Computed values

According to RPBE, ordered ScGa0.5Al0.5O3 in P-6m2 (at 12 GPa) has a computed E_gap of 3.91 eV.
According to HSE06@PBE, Ge2As2Te5 in P-3m1 (+1.5% [11-20] uniaxial strain) (remark: doubtful: the k-points may have missed a band edge, or a crossing of bands) has a computed E_gap of 0.46 eV.
According to GLLB-SC, HfZrTi2O8 in I-4 (+1.5% biaxial strain in the (001) plane) has a computed E_gap of 5.36 eV.
According to PBE, Ta2Ag in P-3m1 (keeping the Mo2Ag lattice) has a computed E_gap of 0.00 eV.
According to PBEsol, HfVO4 in R-3m (keeping the HfZrO4 lattice) has a computed E_gap of 0.00 eV.
According to PBE, TaNbCN in Cm (Cm order with 75% unlike pairs) has a computed E_gap of 0.00 eV.
Experimentally, unstrained AgF (Fm-3m) has a band gap of 2.8 eV. According to PBEsol, AgF in Pm-3m (+2% biaxial strain in the (001) plane) has a computed E_gap of 0.00 eV.
According to PBE, InGa3Al3N7 in Cm has a computed E_gap of 1.85 eV.